We ran DFT (PBEsol) on RbKH2I4 in I222 (remark: doubtful) and found that its CBM effective mass is 0.29 mₑ.
When HgHI in P1 is calculated with rVV10, the CBM effective mass is 0.41 mₑ.
When Zn3CdSeTe3 in Pmm2 is calculated with DFT (PBEsol), the CBM effective mass is 0.08 mₑ.
We ran DFT (PBEsol) on BiSc2SbO8 in Cmmm and found that its CBM effective mass is 0.27 mₑ.
When Cd2Mg2SeTe3 in Amm2 is calculated with GLLB-SC, the CBM effective mass is 0.17 mₑ.
We ran DFT (r2SCAN) on WScBaNaO6 in F-43m (remark: doubtful) and found that its CBM effective mass is 0.64 mₑ.
When AuRb3KICl2 in Pm is calculated with DFT (PBEsol), the CBM effective mass is 0.72 mₑ.
We ran DFT-LDA on Al2CdSeTe3 in P1 (remark: doubtful) and found that its CBM effective mass is 0.20 mₑ.
When AlAgMg2Te4 in I-42m is calculated with PBEsol+D3(BJ), the CBM effective mass is 0.13 mₑ.
We ran DFT (PBEsol) on Zn4Cd4S5Se3 in P3m1 and found that its CBM effective mass is 0.10 mₑ.
When InScS2 in R-3m is calculated with DFT (PBEsol) (remark: doubtful: the gap is so narrow that the bands may be inverted), the CBM effective mass is 0.94 mₑ.
We ran DFT (r2SCAN) on ordered Sn0.5Ge0.25Si0.25 in P-4m2 (remark: doubtful: the gap is so narrow that the bands may be inverted) and found that its CBM effective mass is 0.02 mₑ.
When HgCa4O5 in I4/m is calculated with hybrid DFT (HSE06), the CBM effective mass is 0.43 mₑ.
When Cu2ScLuO4 in P-3m1 is calculated with LDA+U, the CBM effective mass is 0.59 mₑ.
We ran DFT (r2SCAN) on calcium metatantalate in P4/mmm (remark: doubtful) and found that its CBM effective mass is 0.44 mₑ.
When Ga2In4P3As3 in Pmm2 is calculated with DFT (r2SCAN), the CBM effective mass is 0.05 mₑ.
When Al3GaS4Se2 in Cm is calculated with DFT (PBEsol), the CBM effective mass is 0.43 mₑ.
We ran r2SCAN+D3(BJ)-ATM on Zn2Mg4Te3S3 in P1 and found that its CBM effective mass is 0.22 mₑ.
When CaCu2SiS3Se in Cm is calculated with DFT (r2SCAN), the CBM effective mass is 0.38 mₑ.
When CsSiTe3 in P-1 is calculated with r2SCAN-L, the CBM effective mass is 0.54 mₑ.
We ran DFT (PBEsol) on Al4CdSb4Se in R3m and found that its CBM effective mass is 0.10 mₑ.
When Mg4SSe2Te in R3m is calculated with DFT (PBEsol), the CBM effective mass is 0.20 mₑ.
We ran DFT (PBEsol) on Al2GaPAs2 in I-4m2 (remark: doubtful) and found that its CBM effective mass is 0.34 mₑ.
When Mg5S2Se2Te in R3m is calculated with hybrid DFT (HSE06), the CBM effective mass is 0.24 mₑ.
When strontium hexafluorotitanate in R-3m is calculated with DFT (r2SCAN), the CBM effective mass is 5.05 mₑ.
We ran DFT (r2SCAN) on TiAgNaRb2Se4 in C222 and found that its CBM effective mass is 1.39 mₑ.
We ran r2SCAN+D3(BJ) on strontium trisulfide in P-42_1m and found that its CBM effective mass is 0.63 mₑ.
When SnSrBaS4 in Ama2 is calculated with DFT (r2SCAN), the CBM effective mass is 0.52 mₑ.
We ran mTASK on AlSc5N6 in Cmmm and found that its CBM effective mass is 0.29 mₑ.
We ran MS0 on HfNa2Cs2Te4 in C222 and found that its CBM effective mass is 1.35 mₑ.
We ran hybrid DFT (HSE06) on BaCa2PBi in P4mm and found that its CBM effective mass is 0.21 mₑ.
We ran rVV10 on PoTeCl2 in C2/m and found that its CBM effective mass is 0.18 mₑ.